Simulation summary

Crystal & Case & Method & Remark & Result \\
\hline
amorphous InGaZnO4 & O atom (bonded to 3 In and 1 Ga; 3.60 Å from the defect) at interstitial H (charge -1; as a hydroxyl; nearest metals Ga at 2.4 Å, Zn at 2.7 Å, In at 2.7 Å, Ga at 2.9 Å and Ga at 3.0 Å) & DFT-r2SCAN & such values missed their lab check; a learned potential made the glass; metals trap two of the electrons, and in HSE06 such forms are almost never as stable as charge +1; includes a lasting rearrangement of the glass & nuclear quadrupole coupling constant C_Q of ¹⁷O 2.81 MHz; EFG asymmetry parameter η 0.59 \\
amorphous In-Ga-Zn-O (In:Ga:Zn = 1:1:2) & O atom (bonded to 1 In, 1 Ga and 2 Zn; 3.03 Å from the defect) at an O vacancy holding two H (charge 0; as two H on metals; the missing O was bonded to 3 In and 1 Zn; nearest metals In at 2.1 Å, Zn at 2.3 Å, In at 2.5 Å, In at 2.6 Å and Zn at 3.4 Å) & HSE06 on r²SCAN geometries & such values missed their lab check; a learned potential made the glass; includes a lasting rearrangement of the glass & nuclear quadrupole coupling constant C_Q of ¹⁷O -3.21 MHz \\
amorphous In-Ga-Zn-O (In:Ga:Zn = 3:1:2) & O atom (bonded to 3 In and 1 Zn; 3.09 Å from the defect) at interstitial H (charge -1; as H on metal; nearest metals Zn at 1.6 Å, Zn at 1.7 Å, Ga at 3.1 Å, In at 3.3 Å and In at 3.3 Å) & DFT-r2SCAN & such values missed their lab check; a learned potential made the glass; usually not the lowest form at this charge & nuclear quadrupole coupling constant C_Q of ¹⁷O -1.41 MHz; EFG asymmetry parameter η 0.41 \\
amorphous In-Ga-Zn-O (In:Ga:Zn = 2:1:1) & O atom (bonded to 1 In and 2 Ga at 1.80 to 2.02 Å), defect-free, quenched sample 4 & DFT-r2SCAN & such values missed their lab check; a learned potential made the glass & nuclear quadrupole coupling constant C_Q of ¹⁷O 4.64 MHz; EFG asymmetry parameter η 0.80 \\
amorphous In-Ga-Zn-O (In:Ga:Zn = 1:3:6) & O atom (bonded to 1 In and 3 Zn; 3.42 Å from the defect) at an O vacancy (charge 0; the missing O was bonded to 1 In, 1 Ga and 2 Zn; nearest metals Ga at 1.7 Å, Zn at 1.7 Å, Zn at 1.9 Å, In at 2.8 Å and Ga at 3.5 Å) & DFT-r2SCAN & such values missed their lab check; a learned potential made the glass & nuclear quadrupole coupling constant C_Q of ¹⁷O 3.66 MHz; EFG asymmetry parameter η 0.69 \\
amorphous In-Ga-Zn oxide (In:Ga:Zn = 4:2:3) & O atom (bonded to 1 In and 3 Zn; 3.36 Å from the defect) at interstitial H (charge +1; as a hydroxyl; nearest metals Zn at 2.3 Å, Zn at 2.4 Å, Zn at 2.8 Å, In at 2.9 Å and Zn at 2.9 Å) & LAK on r²SCAN geometries & such values missed their lab check; a learned potential made the glass & nuclear quadrupole coupling constant C_Q of ¹⁷O -3.04 MHz \\